| Compound | Space group | Case | Functional | Remark | Result |
|---|---|---|---|---|---|
| MgCu₃Zn₉ | P1̄ | - | HSE | - | electronic density of states near the Fermi level (within about 0.4 eV) 0.237 states/eV per atom |
| VTeSe₄ | C2/m | 2D sheet, 1 layer | HSE06+D3(BJ) | doubtful: it includes the strain energy of another functional's geometry | ΔHf -0.2 eV atom⁻¹ |
| WMo₂S₅Te | Cm | 2D sheet, 3 layers | GGA-PBEsol | doubtful | valence band maximum below the vacuum level 3.9 eV |
| BeCuGaSe3 | Cm | (010) surface, 7.7 Å film | TASK | - | EA 3.0 eV |